[r²SCAN+rVV10] Si28B6P4O75 model of BPSG with three B and two P for every 14 Si, reaction P-O + HF → P-F + H-O of one molecule with one P-O bond, at one 1.56 Å bond picked for a low transition state, with the attacked P bonded to 4 O, and the leaving O to 1 P and 1 Si at an angle of 147° to the bond, in the product (remark: the glass is a bond-switching model): q_Bader(attacked P) = 3.80 e, partial charge (Bader) on the leaving O = -1.53 e, net atomic charge of the molecule's F from Bader analysis = -0.81 e, Bader effective charge of the H atom that undergoes transfer = 0.70 e
[r²SCAN+rVV10] phosphosilicate glass with one P to eight Si (modelled as Si32P4O74), reaction P=O + HF → P(F)-OH of one molecule with one P=O bond, at one 1.45 Å bond picked as typical, with the attacked P bonded to O at 1.45, O at 1.55, O at 1.55 and O at 1.59 Å, and the double bond's O to 1 P, with the molecule beside it, before it reacts (remark: the glass is a bond-switching model): q_Bader(attacked P) = 3.79 e, net Bader charge on the double-bond oxygen = -1.48 e, net atomic charge of the molecule's F from Bader analysis = -0.81 e, Bader effective charge of the H atom that undergoes transfer = 0.76 e